| Compound | Case | Method | Remark | Decimal logarithm of the defect diffusivity in cm²/s for surface migration along [-110] at 300 °C |
|---|---|---|---|---|
| W_ad on Si/W-terminated C11b-WSi2(110) | ideal, unreconstructed surface | r²SCAN + transition-state theory with r²SCAN vibrations | this method missed its lab check on pure metals' adatoms; its lowest form is W on Si's site plus Si adatom; uses lower magnetic states in which it wasn't relaxed; this ideal face wouldn't be stable in equilibrium | -23.2 |